Calculations on PbSi$_7$C$_2$ (Cm) with PBEsol yield a cell volume per atom of 17.3 Å3/atom.